DFT results

PBEsol predicts that ZnAl3 (space group P-6m2) has a phonon-limited resistivity at 300 K of 5.1 μΩ cm.
r2SCAN predicts that trigonal Pt3Ag2 (space group P-3m1) has a phonon-limited resistivity at 300 K of 9.1 μΩ cm.
PBEsol gives hexagonal W2Ru3Al3 (space group P-6m2) (lattice fixed to that of W2Ru3Ir3) a phonon-limited resistivity at 300 K of 36.3 μΩ cm.
PBEsol predicts that tetragonal Hf3ZrC2N2 (space group P4mm) has a phonon-limited resistivity at 300 K of 12.5 μΩ cm.
r2SCAN predicts that hexagonal Zr4AlAsN2 (space group P-6m2) has a phonon-limited resistivity at 300 K of 50.1 μΩ cm.
r2SCAN gives orthorhombic HfRhSi2 (space group Pmn21) a phonon-limited resistivity at 300 K of 67.0 μΩ cm.
PBEsol predicts that tetragonal SrMg2PtCd (space group I4mm) (lattice fixed to that of SrMg2PtIn) has a phonon-limited resistivity at 300 K of 14.8 μΩ cm.
PBEsol gives tetragonal Zr4AgGa (space group I422) a phonon-limited resistivity at 300 K of 97.2 μΩ cm.
r2SCAN gives hexagonal Y3Ir2CuAl3 (space group P-62m) (lattice fixed to that of Y3Ni2CuAl3) a phonon-limited resistivity at 300 K of 28.0 μΩ cm.
r2SCAN predicts that monoclinic ZrTiV2N2 (space group Pm) has a phonon-limited resistivity at 300 K of 66.1 μΩ cm.
r2SCAN predicts that orthorhombic WVGeSi3 (space group Amm2) has a phonon-limited resistivity at 300 K of 15.9 μΩ cm.
PBEsol gives tetragonal MgYSc2O (space group P4/mmm) a phonon-limited resistivity at 300 K of 33.1 μΩ cm.